We ran HSE06 hybrid DFT on a Sn-site vacancy in cassiterite (tin(IV) oxide) (charge -1, spin 1/2, about C1 symmetry, nucleus: Sn with 6 O at 1.95 to 2.10 Å, 4.43 Å from the atom with the most spin) (remark: the state is in doubt; the isotropic part lacks core polarization) and found that its principal ¹¹⁹Sn hyperfine coupling constant of smallest magnitude is 14.2 MHz, its intermediate-magnitude principal component of the tin-119 hyperfine interaction is 14.8 MHz and its largest-magnitude principal value of the ¹¹⁹Sn hyperfine tensor is 15.3 MHz. We ran HSE06 hybrid DFT on Li on Zn's site in InGaZnO4 [P2/m] (Ga and Zn ordered in rows, charge +1, spin 1, about C1 symmetry, nucleus: Zn with 4 O at 1.94 to 1.98 Å, 2.54 Å from the atom with the most spin) (remark: the isotropic part lacks core polarization) and found that its isotropic part of the zinc-67 hyperfine coupling is -8.93 MHz and its b(⁶⁷Zn) (hyperfine convention A∥ = a + 2b) is 0.94 MHz. We ran RPBE + dilute-defect thermodynamics on W5Si3 [I4/mcm] (0.2 at.% excess Si) (remark: the same calculation in r2SCAN missed its lab check on diffusion in compounds; a lower path may exist) and found that its apparent c-axis diffusion activation energy at 300 °C, Si antisite–vacancy complex mechanism, formation plus migration is 3.96 eV, its apparent c-axis diffusion activation energy at 300 °C, W antisite–vacancy complex mechanism, formation plus migration is 5.72 eV and its effective activation energy of W interstitial diffusion along the c axis at 300 °C (formation + migration) is 7.29 eV. When an unsupported Ø 0.65 nm nanowire with [100] axial orientation, made of columbium [Im-3m, No. 229] (6 atoms per unit cell) is calculated with RPBE on rescaled r2SCAN geometries (remark: functionals differ widely on its moments; its moments gain little, and may vanish with more k-points), the N(EF) is 0.839 states/(eV atom). We ran rev-vdW-DF2//r2SCAN+rVV10 on the etch step *OH + *OH → *O + H2O(g) (H2O forming from OH and a neighbouring OH; once the site has reacted with 2 HF) on bare (110) surface of rutile TiO2 (1.15 nm^2 surface supercell) (remark: not checked against measurements; sensitive to the slab's thickness; the initial surface may have a lower form) and found that its activation energy is 1.22 eV and its Ea,rev (from the adsorbed products) is 0.82 eV. We ran DFT (PBEsol) on polar orthorhombic (Pca21) Hf0.5Zr0.5O2 with Sn on 18.8% of the cation sites (stress-free, one quasi-random Hf13Zr13Sn6O64 cell, single domain, axis 1 the long one and 3 along the polarization as counted from fluorite) (remark: not checked against measurements) and found that its piezoelectric stress constant e33 is -2.45 C/m², its piezoelectric stress constant e31 is -3.54 C/m², its piezoelectric stress constant e32 is -2.16 C/m², its piezoelectric stress constant e15 is -0.54 C/m² and its piezoelectric stress constant e24 is 0.37 C/m². When the gas-phase reaction [Sn(OMe)2]2 → 2 Sn(OMe)2 is calculated with ωB97M-V//PBE0-D3(BJ) (remark: not checked against measurements), the enthalpy of dissociation at 298 K is 172.9 kJ/mol, the ΔrG (298 K, 1 bar) is 116 kJ/mol, the ΔrG (500 K, 1 bar) is 75 kJ/mol and the ΔrG (700 K, 1 bar) is 35 kJ/mol. When diamond-cubic Ge (Fd-3m) with 3.12% of its atoms replaced by N (1.4×10²¹ cm⁻³) (neutral dopants in a periodic supercell, undoped r2SCAN lattice parameters, without SOC, CBM taken at L) is calculated with TASK on r2SCAN geometries (remark: not checked against measurements; the conduction band edge is ill-defined), the change in energy on doping of the lowest level arising from the conduction band edge splitting is -1.074 eV, the unfolding weight of the lowest-energy CBM sublevel is 17 %, the shift of the second-lowest split CBM level upon doping is -0.130 eV, the fraction of conduction-band-edge spectral weight in the second lowest of the split levels is 65 %, the doping-induced shift of the third-lowest CBM sublevel is 0.851 eV and the spectral weight of the third-lowest level into which the conduction band edge splits is 8 %. We ran r2SCAN+rVV10 on the ligand transfer F* + AlCl(CH3)2 → Cl* + AlF(CH3)2, which hands Cl to a top Al atom (originally bonded to 3 O and 3 F; already with 2 Cl in place of as many F) on F-terminated α-Al2O3(0001) (15.3 F/nm²) (1.37 nm^2 surface supercell) (remark: not checked against measurements; a surface atom is also pulled from its site) and found that its ΔE_rxn (separated reactants → adsorbed products, before desorption) is 0.18 eV. We ran B3LYP-D4/C-PCM with no outer waters on the aqueous [Co(C4H4O4)(H2O)5] complex (octahedral, quartet, ligand bound by 1 carboxyl O; ligand, in any protonation state: succinate) and found that its highest harmonic vibrational frequency is 3828 cm^-1. When gaseous ZrFCl2 (name: dichlorofluorozirconium) is calculated with ωB97X-D3(BJ), the interatomic distance d(Zr-F) is 1.897 Å, the distance between the central Zr atom and a coordinating Cl atom is 2.339 Å, the ∠Cl–Zr–Cl is 121 degrees and the Cl–Zr–F valence angle is 119 degrees. When the gas-phase reaction cymene → cyclo[C(C(CH3)2)CHCHC(CH3)CHCH] + H (cymene: p-cymene) is calculated with CCSD(T)//PBE0-D3(BJ) (remark: not checked against measurements), the ΔHr(T = 298 K) is 364.9 kJ/mol. When the Ga–Zr pair (neutral atoms, isolated) (lowest state identified, atoms colliding head-on, vs. initial relative kinetic energy) is calculated with scalar-relativistic MP2 (remark: not checked against measurements), the distance of closest approach r0 at E = 1 eV is 2.009 Å, the distance of closest approach r0 at E = 30 eV is 1.361 Å, the distance of closest approach r0 at E = 100 eV is 1.077 Å, the distance of closest approach r0 at E = 300 eV is 0.830 Å, the distance of closest approach r0 at E = 1000 eV is 0.611 Å and the distance of closest approach r0 at E = 3000 eV is 0.4314 Å. We ran r2SCAN+rVV10 on the etch step HCl(g) → Cl (on 1 Zr) + H (on 1 O) (HCl splitting its H-Cl bond, starting over Zr and O) on fluorinated monoclinic ZrO2(-111), with 18.0 F per nm² (supercell cross-section 1.33 nm²) (remark: not checked against measurements; the surface is metastable, as it has a lower form) and found that its energy of adsorption before reaction (negative = favourable) is -0.39 eV and its reaction energy from separated reactants to product is 0.49 eV. We ran ωB97M-V/C-PCM//B3LYP-D4 on HF-induced Si–H bond rupture in SiH3-H in aqueous media (3 added explicit waters, c(etchant) = 1 mol/L, along the associative path) (remark: this method missed its lab check) and found that its maximum Gibbs energy rise from the reactants or any minimum to a later transition state at 25 °C is 94.6 kJ/mol and its log10 of the reaction rate per bond in 1/s from the Eyring equation at 25 °C with 1 M etchant is -3.8. When gaseous AlC8ClH19N in the saturated vapor over solid Al2(NEt2)2(tBu)2Cl2 (molecular crystal, space group P-1, 1 formula unit per primitive cell, hypothetical packing copied from the Ga analogue) is calculated with r2SCAN+rVV10//rev-vdW-DF2 (remark: the same calculation in rev-vdW-DF2 missed its lab check on differences between like compounds; melting and decomposition are ignored), the mole fraction at the temperature giving a vapor pressure of 1 Torr is 1e-05. When the reaction Ru(dmpd)* → Ru(CH3C(CH)CHC(CH2)CH3)* + H* on Ru(10-15) (dmpd: 2,4-dimethylpentadienyl) is calculated with harmonic transition-state theory on optB88-vdW//rev-vdW-DF2 (remark: the same calculation in rev-vdW-DF2 missed its lab check on barriers), the log10 k_fwd (s⁻¹) at 200 °C is 4.0, the log10 k_fwd (s⁻¹) at 300 °C is 5.6, the log10 k_fwd (s⁻¹) at 400 °C is 6.7 and the base-10 logarithm of the per-site reverse rate constant in s⁻¹ at 300 °C and unit coverages is 1.5. We ran r2SCAN on r2SCAN+rVV10 geometries on one NH3 molecule in amorphous SiO2 of ordinary density, built by bond switching (at one cell's bottleneck, in a ring of 7 Si and 7 O atoms, centred 2.23 Å from the nearest atom of the undisturbed glass, closest contact H to O 1.87 Å) (remark: not checked against measurements; the glass is a bond-switching model; a lower path may be missing) and found that its permeation energy barrier ΔE_perm (top of the easiest pathway through the glass, with the free gas as zero) is 0.62 eV and its Ea for diffusion (highest transition state on the easiest route through the glass vs. the most stable site) is 1.01 eV. We ran PBE0-D3(BJ)/SMD//B3LYP-D4 with no outer waters and a literature proton hydration energy on the acid–base equilibrium C4H6NO4⁻ ⇌ H⁺ + C4H5NO4²⁻ in aqueous medium (ligand, in any protonation state: L-aspartate) (remark: the same calculation in ωB97M-V/SMD missed its lab check; the method's mean absolute error on like measurements is 3.8 log units) and found that its −log₁₀ Ka (T = 25 °C) is 14.9. When CH3Br(ads) → CH3(ads) + Br(ads) on hexagonal MoSi2(10-11) (Si termination) is calculated with rev-vdW-DF2 (remark: not checked against measurements; the surface itself rearranges), the ΔE_rxn (species adsorbed separately) is -1.81 eV. We ran transition-state theory on r2SCAN+rVV10 on the reaction Hf(OtBu)4 → C16H35HfO4* + H* (by C-H scission; Hf(OtBu)4 = tetrakis(tert-butoxo)hafnium) on Cu(111) (clean surface) (in-plane cell area 1.48 nm², pressure of the gas 10 Pa) (remark: this method missed its lab check on sticking probabilities) and found that its Arrhenius activation energy for reaction from the adsorbed state (250 °C) is 1.12 eV, its log10 of the forward prefactor in s⁻¹ at 250 °C, with the adsorbed state as the initial state is 12.7, its log10(k/s⁻¹) from the adsorbed state at 250 °C is 1.9, its log10 of the backward rate constant (s⁻¹) at 250 °C is 6.6 and its log10 γ (γ = reaction probability per collision) at 250 °C is -4.5. When interstitial F at the Si-terminated CoSi2(111)/Ta-terminated WC-type TaN(0001) coincidence interface (areal solute density 1/0.86 nm⁻², commensurate 7:12 surface cells, θ = 10.9°, ε(TaN) = -2.2%, -2.2%) is calculated with RPBE (remark: the same calculation in r2SCAN missed its lab check; an idealized interface, with no sites tried inside the TaN; the conductor would break within itself first), the Δ(2γ_int) per solute atom in the Rice-Wang model, solute on the CoSi2 fracture surface (negative = embrittling) is -2.40 eV. When gaseous Ru(CO)(N2)⁺ (cation of: carbonyl(dinitrogen)ruthenium) is calculated with ωB97M-V//ωB97X-D3(BJ), the multiplicity of the electronic ground state is 4. When gaseous GeH2(NH2)⁻ (singlet, anion of: amidodihydridogermanium) is calculated with ωB97X-D3(BJ), the net Hirshfeld charge on the Ge atom is -0.31 e, the least positive Hirshfeld partial charge on a single terminal hydrogen at the germanium center is -0.19 e, the highest Hirshfeld charge on a terminal H atom bonded to the central Ge is -0.17 e and the Hirshfeld partial charge on the amido ligand is -0.33 e.